First-principles data

According to PET-MAD-S 1.6 (machine-learned potential), Cd4HgS2Se3 (Cm, No. 8) has a K0 of 52 GPa.